Computed values

Within r2SCAN meta-GGA, B2 ruthenium monosilicide is found to have a magnetic moment of 0.0 Bohr magnetons per atom.
Within vdW-DF-cx, Ge2Te3 (space group R-3m) is found to have a magnetic moment of 0.0 Bohr magnetons per atom.